First-principles data

Re2Al [I4/mmm], Al on Re's site paired with one Re vacancy / PBEsol + transition-state theory with r2SCAN vibrations (remark: the same calculation in r2SCAN missed its lab check on diffusion in compounds; a lower path may exist) / lg D of the migrating defect in the [001] direction (c axis), D in cm² s⁻¹, 300 °C -38.2